Calculated properties

Within r2SCAN-D4//ωB97X-D3(BJ), the gas-phase dissociative ionization e⁻ + Ga(CH2Ph)Cl2 → Ga(CH2Ph)Cl + Cl⁺ + 2 e⁻ (remark: not checked against measurements) is found to have a thermochemical threshold at 0 K of 17.24 eV.
Within B2GP-PLYP-D3(BJ)//ωB97X-D3(BJ), the gas-phase dissociative electron attachment e⁻ + ScH(vinyl)2 → Sc(vinyl)2⁻ (rearranged) + H (remark: not checked against measurements; spin-contaminated) is found to have a thermochemical threshold at 0 K of 2.72 eV.